DFT results

With WC, we obtain for SrAu₂ in #227 (at the lattice parameters of SrPd₂) an electronic DOS in a window of about ±0.2 eV centered on the Fermi energy of 0.576 states/eV per atom.